Task: estimate the DD-PBE0 result for the Cl_O defect in amorphous InGaZnO4 (O site with Zn–O = 1.96 Å and In–O = 2.03, 2.08 Å before defect formation) (remark: a learned potential made the glass; not checked against measurements; one site in one model; the ion has left its site, so it's more like an interstitial near a neutral vacancy).
Answer: charge-state transition level (−1/+1) under the CBM 0.33 eV